Computed values

rev-vdW-DF2//r2SCAN+rVV10 run on initially bare Ru(0001), after adsorbing 5.3 Br per nm², 0.76 nm² cell (remark: r2SCAN+rVV10 missed its lab check on level shifts) finished: work function (WF) = 4.65 eV, modification-induced work function change, ΔΦ = -0.59 eV
optB88-vdW//rev-vdW-DF2 run on WI/W(110) adsorption system (remark: the same calculation in rev-vdW-DF2 missed its lab check; a pose with a barely broken bond is lower; some starts fell apart, so it may be short-lived) finished: ΔEf (vs. W(s), HI(g), H₂(g)) = -0.84 eV
r2SCAN + Landauer transport run on S substituting for Sc at the Σ5 (210)[001] symmetric tilt grain boundary in L12 Al3Sc, 2.68 solute atoms per nm² (remark: this method missed its lab check on pure metals' clean boundaries; may not be converged) finished: increase in resistance-area product over the clean boundary = 0.64 fΩ m², Sharvin-corrected specific resistance = 2.18 fΩ m², mean electron reflectivity = 55.6 %, ballistic Landauer conductance per unit area = 0.2555 ×10¹⁵ S/m²
r2SCAN+rVV10 run on amorphous SiO₂ bearing 4.1 OH groups per square nanometer, N atom (in a molecule with no bond to the surface; bonded to H, C and Si) of intact adsorbed SiH2(NHtBu)2, adsorbate coverage of 0.69 per nm² (remark: one small patch, and a learned potential made the glass; the surface is metastable, as it has a lower form) finished: length of the N–H bond = 1.01 Å, length of the N–C bond = 1.48 Å, length of the N–Si bond = 1.71 Å, z − z(top heavy atom of the adsorbate-free surface) = 0.4 Å
hybrid DFT (HSE06) run on interstitial O in amorphous In-Ga oxide (In:Ga = 3:1), at a site where it rests at charge 0 as a peroxide ion, with O bonded to Ga at 2.04 Å, In at 2.14 Å, and O bonded to In at 2.16 Å, In at 2.32 Å, In at 2.40 Å (remark: a learned potential made the glass; not checked against measurements, and a related check on crystals missed; the RPA puts such levels lower in energy; one site in one model) finished: (0/2-) thermodynamic transition level below the conduction band edge = 0.46 eV
scalar-relativistic r2SCAN run on isolated neutral V–Xe diatomic system, lowest electronic state identified finished: highest occupied one-electron energy level at an internuclear separation of 2.2 Å = -2.66 eV, highest occupied one-electron energy level at an internuclear separation of 2.4 Å = -2.64 eV, highest occupied one-electron energy level at an internuclear separation of 2.6 Å = -2.65 eV, highest occupied one-electron energy level at an internuclear separation of 2.8 Å = -2.67 eV, highest occupied one-electron energy level at an internuclear separation of 3 Å = -2.69 eV
RPBE//r2SCAN+rVV10 run on reconstructed clean β-Ga₂O₃(010) surface after replacement of 2.9 O atoms per nm² with 2 Br each, 1.37 nm² surface cell (remark: a rebuilt layer, which a real surface needn't reach) finished: E_vac(modified) − E_vac(unmodified), each relative to the potential deep in the slab = -0.22 eV
DFT (r2SCAN) run on a-In-Ga-Zn-O (In:Ga:Zn = 1:3:2) containing an Cl_i defect, vs. ½Cl₂, Fermi level set to the CB edge, relaxed site structure for q = -1: twofold-coordinated chloride, r(Cl–Ga) = 2.40 Å and r(Cl–Zn) = 2.68 Å (remark: a learned potential made the glass; not checked against measurements; one site in one model) finished: defect formation energy E^f[X^q] for q = -1 = -1.12 eV